DFT results

We ran PBEsol+DMFT on SrCo2GeN (space group Cmcm) and found that its largest lasting magnetic moment of any d shell in the paramagnetic regime is 0.242 Bohr magnetons and its largest instantaneous d-electron local moment is 1.501 Bohr magnetons.
When the (11-20) surface of Hf4Sb2AsP (space group P-3m1) (7.6 Å film) is calculated with HSE06, the density of states within about 0.2 eV of the Fermi energy is 0.432 states/eV per atom.
We ran LDA on RbScGeBr6 (space group P312) (remark: doubtful) and found that its direction-averaged hole mass mh (harmonic mean) is 4.844 m0.
When Zr2Nb2Fe4As3P (space group Pm) is calculated with HSE06, the calculated band gap Eg is 0.00 eV.
We ran LDA on Na2CN2 (100) (space group C2/m) (d_slab = 14.2 Å) and found that its EA is 2.07 eV.
When Zn_Ga in a sheet of HgGaTeI (1-in-9 replacement) is calculated with r²SCAN (remark: doubtful), the EA is 5.22 eV.
We ran N12 on neutral v_Fe in Ba3Fe3Si2TaO14 (space group P321) (46 atoms per supercell, pure elements as reference) (remark: not the ground state; doubtful: it includes the strain energy of another functional's geometry) and found that its energy of formation is 4.46 eV.
We ran PBEsol on Ga6Al2P2SiSb5 (space group P1) (close pair) (remark: doubtful: the reference from which the result counts may be unsound) and found that its binding energy Eb of the defect pair (negative for attraction) is 0.175 eV.
When neutral v_Ga in ScPtGa (space group P-6m2) (36-site supercell) is calculated with HSE06 (remark: doubtful: the cells may differ in a second way, such as a distortion that only some of them made, so their differences needn't come from the stated change), the density of states within about 0.4 eV of the Fermi energy is 0.420 states/eV per atom.
We ran HSE06 on Co3AgCu2 (11-20) (space group P3m1) (d_slab = 7.7 Å) and found that its magnetic moment per atom is 1.00 μ_B/atom.
We ran WC on neutral Mg_Cd (site 1 of 3) in MgCd6ZnS8 (space group P-42m) (32-site supercell) and found that its calculated maximum bandgap in the neighbourhood of the Fermi energy is 1.353 eV and its calculated HOMO-LUMO energy gap ΔEHL is 1.353 eV.
We ran HSE06 on TaNbWMo3 (001) (space group P21/m) (d_slab = 8.5 Å) and found that its calculated band gap Eg is 0.00 eV.